Within PBE+U, Li2CoFeF7 in Imma is found to have a magnetic moment per atom of 0.18 μB/atom.

MnFe$_{2}$Pd$_{4}$Pt$_{5}$ in Pmm2 (-1% uniaxial strain parallel to [010]) was studied in DFT-r2SCAN, where its magnetic moment per atom equals 1.17 μB/atom.

Within DFT-PBEsol, an isolated sheet of MnClI (remark: not the ground state) is found to have a magnetic moment per atom of 1.67 μB/atom.

Ti$_{2}$CoCu in P4/mmm was studied in DFT-r2SCAN (remark: doubtful), where its magnetic moment per atom equals 0.00 μB/atom.